| Crystal | Symmetry | Method | Result |
|---|---|---|---|
| Ag2CuTeS4 | I-4 | r2SCAN meta-GGA | calculated band gap 0.00 eV |
| Li6Y(BO3)3 | P21/c | r2SCAN meta-GGA | nearest neighbours (B–O) 1.35 Å; nearest neighbours (Li–O) 1.84 Å; nearest neighbours (Y–O) 2.29 Å |
| Sr2Sb2S5 | P2_1/c | r2SCAN+rVV10 | electron density of states mass 3.0 m_e; effective density of conduction states at 300 K 1.3e+20 per cm³; distance to the next conduction band 0.00 eV; hole mass 0.83 m_e; hole density of states mass 2.2 m_e; effective density of valence states at 300 K 8e+19 per cm³ |
| Tl2PoCl6 | P2_1/c | r2SCAN+rVV10 | electrons per atom (filled shells, Tl 6s) 2.0; band centre from the valence band top (filled shells, Tl 6s) -2.75 eV; electrons per atom (filled shells, Tl 6p) 0.7; electrons per atom (filled shells, Po 6p) 2.4; electrons per atom (filled shells, Cl 3p) 5.4; band centre from the valence band top (filled shells, Cl 3p) -1.62 eV |